Simulation summary

- organosilicate glass (SiCOH) in porous form (methyl:Si = 2:3, cell formula Si27C18O45H54), one triplet O2 molecule, at the transition state in the bottleneck of one simulation cell, centered 2.96 Å from the nearest atom of the unperturbed glass, shortest contact O···H 2.92 Å: r2SCAN+rVV10 (remark: the glass is a bond-switching model; the search can miss sites where the gas takes an electron or reacts; a lower path may be missing; the top is approximate, as no saddle converged) Bader charge of the molecule 0.00 e, share of the free molecule's spin that stays on it 1, bond length in the molecule 1.224 Å, largest displacement of an atom of the glass 0.08 Å, strain energy of the glass 0.00 eV
- normal-density amorphous SiO2 generated by bond switching, one triplet O2 molecule, static, min.-energy site, 1 cell, d(center–nearest atom) = 3.25 Å in pristine glass, min. contact d(O···O) = 3.19 Å: r2SCAN+rVV10 (remark: the glass is a bond-switching model; the search can miss sites where the gas takes an electron or reacts) Bader charge of the molecule -0.01 e, share of the free molecule's spin that stays on it 1, bond length in the molecule 1.225 Å, largest displacement of an atom of the glass 0.02 Å, strain energy of the glass 0.00 eV